DFT results

VTiO3 (R3c) by DFT (r2SCAN) (remark: not the ground state) => largest atomic spin magnetic moment 2.294 μB, V2O3–Ti2O3 mixing energy (R-3c endmembers as reference) -59.10 meV per atom
VOBr2 (Immm), atomically thin sheet, layer count 3 by r2SCAN+rVV10 => largest atomic spin magnetic moment 0.905 μB